Computed values

Q: What does r2SCAN+rVV10 give for BiAsO4 (bismuth(III) arsenate) in C2/c?
A: The net magnetic moment is 0.00 μB/atom.

Task: estimate the HSE06 result for AcP in Fm-3m.
Answer: net magnetic moment 0.00 μB/atom

Q: What does HSEsol give for ordered Mg0.5Cd0.5SnAs2 in I-4?
A: The net magnetic moment is 0.00 μB/atom.

Q: What does r2SCAN+rVV10 give for the cobalt tin telluride Co2Sn3Te3 in P2_1/c?
A: The net magnetic moment is 0.00 μB/atom.

Q: What does r2SCAN+rVV10 give for LiY2AgTe4 in P3m1?
A: The net magnetic moment is 0.00 μB/atom.

Q: What does r2SCAN give for the calcium lead titanium oxide Ca3PbTi4O12 in R-3?
A: The net magnetic moment is 0.00 μB/atom.

Task: estimate the r2SCAN result for V14Si5O24 in P-3m1 (remark: the magnetic order is undecided).
Answer: net magnetic moment 0.00 μB/atom

Q: What does r2SCAN give for Y2BeO4 in Pnma?
A: The net magnetic moment is 0.00 μB/atom.

Q: What does r2SCAN give for La4Au3Ge in Pmm2 (remark: the magnetic order is undecided)?
A: The net magnetic moment is 0.04 μB/atom.

Task: estimate the r2SCAN result for the sodium silver oxide NaAg2O4 in I4_1/a (remark: the magnetic order is undecided).
Answer: net magnetic moment 0.14 μB/atom

Q: What does r2SCAN give for ordered Ta4Ge0.5Si0.5Sb2N in I422?
A: The net magnetic moment is 0.00 μB/atom.

Task: estimate the r2SCAN+U result for the zirconium iridium vanadium oxide Zr10IrVO24 in P1.
Answer: net magnetic moment 0.00 μB/atom

Q: What does r2SCAN give for the lead ruthenium oxide Pb3Ru3O10 in P-3m1?
A: The net magnetic moment is 0.00 μB/atom.

Q: What does r2SCAN+rVV10 give for ordered Ge0.5Si0.5Se2 in P-42m?
A: The net magnetic moment is 0.00 μB/atom.

Task: estimate the r2SCAN+rVV10 result for the cesium rubidium silver phosphide Cs3Rb2AgP2 in P6_3/mmc.
Answer: net magnetic moment 0.00 μB/atom

Q: What does r2SCAN give for the iridium palladium boride IrPd2B in Pnma?
A: The net magnetic moment is 0.00 μB/atom.